{"compound": "triclinic ordered CdS0.5Se0.5", "space_group": "P-1, No. 2", "system": "neutral vacancy on the Cd sublattice (V_{Cd}) (next to 2 S and 4 Se), 36-atom cell", "method": "DFT-r2SCAN", "mean outward shift of the defect site's first shell of neighbours [Å]": 0.129, "largest shift of a host atom [Å]": 0.200}
{"compound": "HfTa2Nb5N8", "space_group": "P1", "system": "neutral N vacancy (site 1 of 8), 32-atom cell", "method": "DFT-r2SCAN", "mean outward shift of the defect site's first shell of neighbours [Å]": -0.007, "largest shift of a host atom [Å]": 0.042}
{"compound": "hexagonal Ni12Sc2P7", "space_group": "P-6, No. 174", "system": "neutral antisite P on the Sc sublattice (P_{Sc}) (15-fold site), 42-atom cell", "method": "DFT-r2SCAN", "mean outward shift of the defect site's first shell of neighbours [Å]": 0.006, "largest shift of a host atom [Å]": 0.155}
{"compound": "cubic Co2Rh", "space_group": "Fd-3m, No. 227", "system": "neutral vacancy on the Rh sublattice (V_{Rh}), 24-atom cell", "method": "DFT-PBEsol", "mean outward shift of the defect site's first shell of neighbours [Å]": 0.000, "largest shift of a host atom [Å]": 0.012}